First-principles data

| crystal | symmetry | case | functional | remark | result |
|---|---|---|---|---|---|
| uncovered (111) face of copper | - | Si atom (bonded to 2 H and 2 N, and to 2 Cu of the surface) of intact adsorbed SiH2(NMe2)2, adsorbed at a surface density of 1.14 × 10¹⁴ per cm² | RPBE ΔSCF on r2SCAN+rVV10 geometries | its lab check passed, but had no case like this | binding energy of the Si 2p3/2 photoemission line (zero at the Fermi level, calibrated using one measured line) 100.80 eV |
| monoclinic HfO2 | P21/c | Ca on Hf's site next to W on Hf's site, charge -1, spin 1/2, about C1 symmetry, nucleus: Ca with 7 O at 2.20 to 2.41 Å, part of the defect, 3.28 Å from the atom with the most spin | HSE | the isotropic part lacks core polarization | ⁴³Ca hyperfine tensor eigenvalue of smallest absolute value -1.93 MHz; middle principal ⁴³Ca hyperfine interaction constant by absolute value -1.99 MHz; largest principal ⁴³Ca hyperfine interaction constant by absolute value -2.77 MHz |